Simulation summary

bare Cu(111), bis(ethylcyclopentadienyl)ruthenium adsorbed on a full inhibitor layer of butyl(dimethylamino)dimethylsilane (bound by SiMe2(nBu)(NMe2) → SiC8H20N* + ½ H2; 1.3 per nm²), less one molecule per cell,, 1.48 nm² cell
functional: rev-vdW-DF2//r2SCAN+rVV10
remark: not checked against measurements
molecular adsorption energy (negative if bound): -0.95 eV

methylated amorphous SiO2 (a model of SiOCH), with 2.8 Si-CH3 and 1.4 OH per nm², tris(tert-butoxy)(hydroxy)silane adsorbed on a full inhibitor layer of (dimethylamino)trimethylsilane (bound by SiMe3(NMe2) + H* → SiC3H9* + C2H7N; 0.7 per nm²), 1.45 nm² cell
functional: transition-state theory on rev-vdW-DF2//r2SCAN+rVV10
remark: not checked against measurements; one patch of a glass that a learned potential made; the slab may have a lower form; with estimated vibrations
Arrhenius activation energy E_a,des for desorption of the intact molecule, T = 250 °C: 0.76 eV
common logarithm of k_des in s⁻¹ for the molecularly adsorbed species leaving intact at 150 °C: 10.6
common logarithm of k_des in s⁻¹ for the molecularly adsorbed species leaving intact at 250 °C: 12.3

TiN(100) (clean surface), Mo(CO)6 adsorbed on a full inhibitor layer of 1-hexyne (bound by BuCCH → C6H9* + ½ H2; 5.6 per nm²), less one molecule per cell,, simulation cell cross-section 1.78 nm²
functional: rev-vdW-DF2//r2SCAN+rVV10
remark: not checked against measurements
molecular adsorption energy (negative if bound): -0.51 eV

clean Ru(0001), reaction C4H10N* + H2 → BuNH2 + H* at a full inhibitor layer of butylamine (bound by BuNH2 → C4H10N* + ½ H2; 2.5 per nm²), simulation cell cross-section 1.57 nm²
functional: rev-vdW-DF2//r2SCAN+rVV10
remark: r2SCAN+rVV10 missed its lab check on layers' densities and losses
ΔE_rxn (separated reactants → adsorbed products): -1.09 eV
overall energy change of reaction from isolated reactants to isolated products: 0.24 eV
desorption energy of the gaseous by-product: 1.33 eV

a-HfO2 slab with 6.7 surface OH per nm², bis(ethylbenzene)molybdenum adsorbed, 1.19 nm² periodic slab, gas held at 10 Pa
functional: transition-state theory on r2SCAN+rVV10
remark: not checked against measurements; crowded by its periodic images; one patch of a glass that a learned potential made
log₁₀ of the equilibrium fractional surface coverage of the undissociated molecule at 250 °C, reactions excluded: -1.4

clean W(110), reaction [C2H3O2]* + MoO2(acac)2 → acac* + [C2H3O2]MoO2(acac)* (MoO2(acac)2 = bis(acetylacetonato)dioxomolybdenum) at a full inhibitor layer of acetic acid (bound by AcOH → C2H3O2* + ½ H2; 7.4 per nm²), less one molecule per cell,, simulation cell cross-section 1.48 nm²
functional: optB88-vdW//r2SCAN+rVV10
remark: not checked against measurements; from a constrained structure, not a true saddle; its electronic state is in doubt
transition-state energy relative to the separated reactants: 5.56 eV
reaction barrier from the adsorbed state: 6.50 eV

disordered RuO2/Ru(0001) with 3.8 OH nm⁻², a stand-in for ruthenium's native oxide, reaction MoO2Br2 → MoO2Br* + Br*, 1.57 nm² periodic slab, gas held at 10 Pa
functional: transition-state theory on r2SCAN+rVV10
remark: this method missed its lab check on sticking probabilities; includes a change of the surface's moments; one patch of a glass that a learned potential made; the adsorbed molecule has a nearly broken bond; the saddle may be that of another motion; with estimated vibrations
log10(A / s⁻¹) for the reaction from the adsorbed state at 250 °C: 13.5
log k (base 10, k in s⁻¹) for the surface reaction from the adsorbed state at 250 °C: 0.4

amorphous MoO3 with 4.1 OH/nm² (model of the native oxide on Mo), reaction O-H* + Ru(tmm)(CO)3 → O-Ru(CO)3(tmm·H)* (Ru(tmm)(CO)3 = tricarbonyl(trimethylenemethane)ruthenium) at a full inhibitor layer of bis(dimethylamino)dimethylsilane (bound by SiMe2(NMe2)2 + H* → SiC4H12N* + C2H7N; 2.0 per nm²), less one molecule per cell,, simulation cell cross-section 1.46 nm²
functional: optB88-vdW//r2SCAN+rVV10
remark: not checked against measurements; an unconfirmed saddle; one patch of a glass that a learned potential made
transition-state energy relative to the separated reactants: 0.26 eV
reaction barrier from the adsorbed state: 1.41 eV
ΔE‡ shift of the TS level by the inhibitor (inhibited − uninhibited, best site on each): 0.26 eV